Calculated properties

hydroxylated (0001) slab of hexagonal La₂O₃ (OH coverage: 10.0 nm⁻²), Zr atom (in C7H11NZr; bonded to N and 5 C, and to 3 O of the surface) of the adsorbed product of the step O-H* + O-Zr(C5H5)(NMe2)2* → (O)2Zr(C5H5)(NMe2)* + HNMe2 (earlier: ZrCp(NMe2)3 binds at O-H and loses NMe2 as HNMe2), coverage 0.83 per nm²
functional: r2SCAN+rVV10
remark: one of several forms of this termination; the surface is metastable, as it has a lower form; the product may have lower forms
bond distance R(Zr–N): 2.26 Å
d_min(Zr–C): 2.64 Å
d_max(Zr–C): 2.66 Å
distance from Zr to the nearest surface O atom: 1.94 Å
longest Zr–O bond length to the surface: 2.25 Å
height relative to the topmost heavy atom of the surface before adsorption: 1.1 Å

the reaction Zr(N(CH3)2)2* → Zr(CH3NCH2)(N(CH3)2)* + H* on Al-terminated D023-ZrAl3(110)
functional: RPBE//rev-vdW-DF2
remark: the barrier may be too low, as DFT didn't follow the whole path
reaction barrier measured from the adsorbed reactant: 0.62 eV

4H-SiC, complex formed by an As substitutional on Si and a vacancy on the Si sublattice (As_Si–V_Si), on the quasi-cubic site of Si and the quasi-cubic site of Si, net spin 2 μB at charge -1 and 1 μB at charge -2
functional: HSE06
remark: the spin is unsure; such values missed their lab check
emission FWHM at 0 K for electron capture in charge state -1: 0.36 eV
PL band width W(0 K) for hole capture by the -2 state: 0.37 eV

gas-phase dissociative ionization e⁻ + ScH(iPr)2 → ScH(iPr) + iPr⁺ + 2 e⁻
functional: CCSD(T)//ωB97X-D3(BJ)
remark: not checked against measurements
0 K thermochemical threshold energy: 10.26 eV